Within B3LYP-D4/C-PCM, Int-2 in the acidic hydrolytic breaking of the germanium–oxygen bond of Ge(OH)3–OGe(OH)3 (cluster model for GeO2) with aqueous H3O⁺ (2 further explicit waters, etchant at 1 mol/L, associative path; at this point: adduct) is found to have a distance between the central Ge and the leaving O of 1.970 Å.